With PBEsol on HSE06 geometries, we obtain for the aluminum self-interstitial (Alᵢ) in corundum (alumina) (charge +2, spin 1/2, about C3 symmetry, nucleus: O with 4 Al at 1.83 to 2.01 Å, 2.29 Å from the atom with the most spin, mean of 3 alike) (remark: this charge is never the stable one) a ¹⁷O isotropic hyperfine coupling constant of -176 MHz, an anisotropic ¹⁷O hyperfine coupling constant b (A∥ = a + 2b) of -15.5 MHz, a CQ(¹⁷O) of -1.18 MHz and a N↑ − N↓ in the atom's Voronoi cell of 0.116 electrons.
With r²SCAN+rVV10//rev-vdW-DF2, we obtain for solid Be(BH4)2 (chain structure, space group I41cd, 8 formula units per primitive cell) (remark: the same calculation in rev-vdW-DF2 missed its lab check on differences between like compounds; melting and decomposition are ignored) a log₁₀(P_sat/Pa) at -25 °C of -0.5, a log₁₀(P_sat/Pa) at 25 °C of 2.1, a log₁₀(P_sat/Pa) at 75 °C of 4.0 and a sublimation temperature at 1 Torr vapor pressure of 298 K.
Calculations on the reaction Si-C + H2 → Si-H + H-C of one molecule with one Si-C bond in hydrogen-free a-SiOC containing 9 at.% carbon (Si₄₂C₁₀O₆₄ cell) (at one 1.89 Å bond picked as typical, with the attacked Si bonded to 3 O and 1 C, and the leaving C to 4 Si at angles of 107°, 114° and 117° to the bond) with transition-state theory on r²SCAN+rVV10 (remark: not checked against measurements; the glass is a bond-switching model; other bonds change too; may be several orders of magnitude too high; no tunnelling or back reaction) yield a common logarithm of the rate constant in s⁻¹ at T = 25 °C, given a molecule neighboring the bond of -45.9 and a log10 per-bond rate (s⁻¹, equilibrated with 1 bar of gas, 25 °C) of -47.3.
Calculations on N at the coincidence interface of Rh(111) with O-terminated α-quartz SiO2(0001) (one solute atom per 0.81 nm², matched at 13:4 surface cells, rotated by 13.9°, SiO2 strained by -1.5% and -1.5%) with DFT (r2SCAN) (remark: not checked against measurements; an idealized interface, with no sites tried inside the SiO2; the host has moments that may be an artifact; the fracture surfaces are metastable; the bare oxygen-rich face may have a lower form) yield an E_seg^FS, interstitial solute from bulk Rh to the Rh fracture surface (negative = bound) of -2.21 eV.
Calculations on a slab model of the monoclinic Hf₀.₅Zr₀.₅O₂ (010) surface (P21/c, free-standing, 7 cation layers) (Hf and Zr in alternate planes, bare) with one-shot HSE06 on r²SCAN+rVV10 orbitals and geometries (remark: not checked against measurements; the k-mesh can miss a band edge) yield a two-surface average ionization energy (IE) of 8.98 eV, a mean of the top- and bottom-surface EAs of 3.69 eV and a calculated bandgap (counting any surface states) of 5.29 eV.
Calculations on a free-standing (-111) film of 6 cation layers cut from monoclinic (P21/c) ZrO2 (bare, doped with 1 Sr for Zr and 1 O vacancy per 44 Å² cell, dopants in the outermost cation layer) with LDA on r²SCAN+rVV10 geometries (remark: not checked against measurements) yield an energy of solution of rock-salt SrO with formation of monoclinic ZrO₂ of -0.959 eV per Sr and a Δ(E_vac,near − E_vac,far) on doping (faces near to and far from the dopants) of -1.22 eV.
With r²SCAN + Landauer transport, we obtain for interstitial H at the (112)[1-10] symmetric tilt grain boundary in C11b MoSi2 (4.89 solute atoms per nm²) (remark: this method missed its lab check on pure metals' clean boundaries; the functionals differ widely on the added resistance; may not be converged; sensitive to the cell, as the crystal has few channels) a change in specific resistance relative to the clean grain boundary of -2 fΩ m², a Sharvin-corrected specific resistance of 12.9 fΩ m², a mean electron reflectivity of 62.6 % and a Landauer conductance divided by cross-sectional area of 0.04863 ×10¹⁵ S/m².
Calculations on an O atom (bonded to 1 Ga and 2 Zn; 3.27 Å from the defect) at interstitial H (charge +1; as a hydroxyl; nearest metals Zn at 2.5 Å, In at 2.6 Å, Ga at 2.6 Å, Zn at 2.6 Å and Zn at 2.8 Å) in amorphous InGaZnO4 of low density (4.75 g/cm³) with LAK on r²SCAN geometries (remark: such values missed their lab check; a learned potential made the glass; includes a lasting rearrangement of the glass) yield a ¹⁷O quadrupole coupling constant (C_Q) of 4.63 MHz.
Calculations on Hf on Al's site in GaAl7N8 (Cm) (an ordered alloy, on the 4b site with 4 N neighbours at a mean 1.89 Å) with r²SCAN with HSE06 band edges + a polaron self-interaction correction (remark: such peaks were too low in GaN; this method missed its lab check on levels) yield a peak emission energy Eem for hole capture at charge 0 (if radiative) of 3.52 eV.
Calculations on Mo on Ta's site in TaC (Fm-3m) (rich limits set by the pure elements or spontaneous vacancies, ignoring other compounds) with DFT (r2SCAN) (remark: not checked against measurements) yield a Mo impurity formation energy in the Ta-rich limit, referenced to bulk Mo of 0.77 eV and a Mo impurity formation energy in the C-rich limit, referenced to bulk Mo of 0.14 eV.
With PBE0-D3(BJ)/SMD//B3LYP-D4 with 12 explicit outer waters, we obtain for the loss of H⁺ and H₂O from [Sb(OH)(H₂O)₄]²⁺ to give [Sb(OH)₂(H₂O)₂]⁺ in aqueous solution (remark: the same calculation in ωB97M-V/SMD missed its lab check; the method's mean absolute error on like measurements is 2.2 log units) a −log₁₀ Ka (T = 25 °C) of -5.1.
With DFT-PBEsol, we obtain for GaN (wurtzite), Sr content 12.5% and Ti content 12.5% of cation sites (stress-free, one quasi-random Ga36Sr6Ti6N48 cell, single domain) (remark: the same calculation in r2SCAN+rVV10 missed its lab check) a piezoelectric strain coefficient d33 of 5.0 pm/V, a piezoelectric strain coefficient d31 of -2.1 pm/V, a piezoelectric strain coefficient d15 of -4.3 pm/V and a piezoelectric strain coefficient d33,f of a laterally clamped film, along c of 3.39 pm/V.
Calculations on substitutional selenium (SeSi) in silicon (Si) (in its lowest form at each charge) with DFT (r2SCAN) yield a V_rel (q = +1, EF = VBM) of 5.5 Å³, a relaxation volume for q = +1, EF at the CBM of 2.7 Å³, a slope of defect formation energy vs. (001) biaxial tensile strain, charge state +1, Fermi level at VBM of -42 meV/% and a dE^f/dε under [110] uniaxial tension, charge state +1, EF = EV of -20 meV/%.
Calculations on the encounter complex of ScCl₃ and SiCl₂ preceding the gas-phase insertion that yields Sc(SiCl₃)Cl₂ (singlet) with r²SCAN-D4//ωB97X-D3(BJ) (remark: not checked against measurements) yield a H − H(separated reactants) at 298 K of -124.6 kJ mol⁻¹.
With HISS, we obtain for fluorine substituting for oxygen in amorphous indium gallium zinc oxide (In:Ga:Zn = 3:1:1) (at an O site originally bonded to Zn at 1.92 Å, In at 2.06 Å, In at 2.08 Å, Fermi level at the conduction band minimum, against ½F2 and ½O2) (remark: a learned potential made the glass; not checked against measurements; one site in one model; the ion has left its site, so it's more like an interstitial near a neutral vacancy) a formation energy in charge state -1 of -0.42 eV.
With ωB97X-D3(BJ), we obtain for the gas-phase reaction MoOF4 + Si(OH)(CH3)(OSiH3)2 → Mo(OSi(CH3)(OSiH3)2)(OH)F4 (second reactant: a molecular model of a silanol beside a methyl; surface modeled: a low-k organosilicate) an entropy of the singlet transition state relative to the separated reactants at 298 K and 1 bar of -203.1 J/(mol K) and a vibrational zero-point component of Δ‡H on the singlet PES referenced to the separated reactants of -4.1 kJ mol⁻¹.
Calculations on adsorbed SiH₃CH₃ on the Si-terminated (011) surface of MnP-type RhSi (axis convention b < a < c) with optB88-vdW//rev-vdW-DF2 (remark: the same calculation in rev-vdW-DF2 missed its lab check) yield a chemisorption or physisorption energy (negative if bound) of -0.47 eV and a reaction energy to form it from the gases CH₄, SiH₄ and H₂ of -0.22 eV.
Calculations on tricarbonyl(1,3-cyclohexadiene)ruthenium adsorbed on clean (110) facet of Mo (1.12 nm² cell) with transition-state theory on r²SCAN+rVV10 yield an Arrhenius activation energy of molecular desorption at 250 °C of 5.64 eV, a log10(ν_des / s⁻¹) for desorption of the intact molecule at 250 °C of 21.4, a 150 °C rate constant for desorption as the intact molecule, as log10(k/s⁻¹) of -45.8, a 250 °C rate constant for desorption as the intact molecule, as log10(k/s⁻¹) of -33.0, a 350 °C rate constant for desorption as the intact molecule, as log10(k/s⁻¹) of -24.3 and a 450 °C rate constant for desorption as the intact molecule, as log10(k/s⁻¹) of -18.0.
Calculations on a tantalum interstitial (Taᵢ) in gallium nitride (GaN) with r²SCAN with HSE06 band edges (remark: a lower state may be missing; a further charge may be stable) yield an upper limit of the stable charge-state range of 5 e and a q_min (lowest stable charge state) of 0.00 e.
With DFT (r2SCAN), we obtain for S at the Σ7 (21-30)[0001] symmetric tilt grain boundary in hcp Ru (substituting for Ru, 1.64 solute atoms per nm²) a min. S-Ru interatomic distance, d_min of 2.21 Å, a Q_Bader of solute S of -0.57 e and a Δδn (normal expansion, relative to clean GB) of -0.07 Å.
Calculations on an isolated pair of neutral S and Sc atoms (lowest electronic state found, relative to the separate atoms) with scalar-relativistic r²SCAN (remark: not checked against measurements) yield an interaction potential at an internuclear distance of 0.45 Å of 1017.7 eV, an interaction potential at an internuclear distance of 0.5 Å of 765.2 eV, an interaction potential at an internuclear distance of 0.6 Å of 463.0 eV, an interaction potential at an internuclear distance of 0.7 Å of 299.6 eV, an interaction potential at an internuclear distance of 0.8 Å of 192.9 eV and an interaction potential at an internuclear distance of 0.9 Å of 119.8 eV.
Calculations on substitutional carbon on the oxygen site (CO) in beta-gallium oxide (C2/m, no. 12) (on the O site with 3 Ga neighbours at a mean 1.91 Å, net spin 0 μB at charge +4 and 1 μB at charge +3, in a metastable form at charge +4) with DFT (r2SCAN) (remark: it has rearranged away from the named sites; one charge is never the lowest (negative U); an unsure charge correction; this method missed its lab check) yield an E(+4/+3) - E_VBM of 1.27 eV and an E_CBM - E(+4/+3) of 1.76 eV.
Calculations on Au_2 cluster adsorbed on a freestanding MoS₂ monolayer with a top-side S vacancy concentration of 1/16 (unreacted with the surface) with HSE06+D3(BJ)//r²SCAN+rVV10 (remark: the same calculation in r2SCAN+rVV10 missed its lab check; only one of the forms has an atom in the vacancy) yield an energy of the heaped or upright form less the flat-lying form of -2.02 eV.
Calculations on the Si–N bond-breaking reaction between HF₂⁻ and a cluster mimicking silicon nitride (Si(NH₂)(OH)₂-N(SiH₃)₂) under aqueous conditions (3 further explicit waters, etchant at 1 mol/L, an alternative to the lowest path found, associative path) with LC-ωPBE-D3(BJ)/SMD//B3LYP-D4 (remark: this method missed its lab check; ωB97M-V's Si-N barriers are far below those from measured etch rates) yield a Gibbs energy of activation at 25 °C taken as the largest increase from the reactants or any preceding minimum of 64.0 kJ mol⁻¹.
Calculations on the reactant adduct of the vapor-phase abstraction step ReF₆ + SiH₃ → ReF₅ + SiH₃F (triplet) with ωB97X-D3(BJ) yield a ΔS(298 K, 1 bar) relative to separated reactants of -77.2 J/(mol K), a Hirshfeld partial charge summed over the first reactant's atoms of 0.03 e and a sum of atomic spin populations over the first reactant of 1.02.
Calculations on SrAu₃Ge (P4/nmm, no. 129) (r2SCAN structure) with DFT (r2SCAN) yield a Fermi velocity averaged over the Fermi surface of 7.95 ×10⁵ m/s.
With hybrid DFT (HSE06), we obtain for substitutional iron on the titanium site (FeTi) in anatase (titanium dioxide) (charge 0, spin 2, about D2d symmetry, nucleus: Fe with 6 O at 1.83 to 1.98 Å, part of the defect and with the most spin) a N↑ − N↓ in the atom's Voronoi cell of 3.599 electrons, a s contribution to the site's PAW-sphere spin magnetisation of 0.011 electrons, an atomic p spin population ρp (PAW sphere) of 0.025 electrons and a d-orbital spin population in the atom's PAW sphere of 3.538 electrons.
With DFT (r2SCAN), we obtain for an O atom (bonded to 1 In, 1 Ga and 2 Zn; 2.96 Å from the defect) at an O vacancy holding one H (charge +1; as H on metal; the missing O was bonded to 1 In, 1 Ga and 1 Zn; nearest metals Zn at 1.7 Å, In at 2.1 Å, Ga at 2.5 Å, Ga at 3.0 Å and Zn at 3.6 Å) in amorphous phase of In-Ga-Zn-O with 2:1:1 cation stoichiometry (remark: such values missed their lab check; a learned potential made the glass; includes a lasting rearrangement of the glass) a ¹⁷O quadrupole coupling constant (C_Q) of -2.23 MHz and a η (EFG) of 0.85.
Calculations on an In atom (bonded to 6 O; 2.71 Å from the defect) at interstitial H (charge -1; as a hydroxyl; nearest metals In at 2.6 Å, In at 2.7 Å, Ga at 2.8 Å, In at 2.8 Å and In at 3.0 Å) in amorphous InGaO_x (In/Ga = 1/1) with DFT (r2SCAN) (remark: not checked against measurements; a learned potential made the glass; the structure isn't a minimum in HSE06; metals trap two of the electrons, and in HSE06 such forms are almost never as stable as charge +1; includes a lasting rearrangement of the glass; without the cell's charged background, about 0.2 eV higher per unit of positive charge; with the core hole its sign may differ) yield an initial-state In 1s core-level binding energy shift relative to the In average in the defect-free film of -0.15 eV and an In 1s binding energy shift in the initial-state approximation, relative to the same atom without the defect of 0.35 eV.
Calculations on an In atom (bonded to 6 O at 2.10 to 2.30 Å) in amorphous In2O3 (defect-free, quenched sample 3) with HSE06 on r²SCAN geometries (remark: such values missed their lab check, which had only other elements; a learned potential made the glass) yield a ¹¹⁵In C_Q of -222 MHz.
With r²SCAN+rVV10, we obtain for a surface Al atom (bonded to H and 3 N; 0.1 Å above the adsorbate-free surface's top heavy atom) beside reacted H2 (split into H (on N) and H (on Al)) on bare AlN(10-10) (coverage 1.08 per nm²) (remark: other products may be lower) a length of the Al–H bond of 1.62 Å, a shortest Al–N bond of 1.83 Å and a largest bond length d(Al–N) of 1.95 Å.
With DFT (r2SCAN), we obtain for Si solute at the Σ9(221)[1-10] STGB in fcc Cu (substituting for Cu 1.6 Å from the boundary plane, one solute atom per 0.77 nm²) (remark: this method missed its lab check) a dopant or impurity segregation energy, bulk Cu substitutional site as zero (negative if trapped) of -0.06 eV.